{"compound": "monoclinic Ag-Cu-Sn compound AgCu2Sn4", "space_group": "C2/m, no. 12", "method": "r2SCAN", "Ag-site bond length averaged over the 8 nearest neighbours [Å]": 2.844}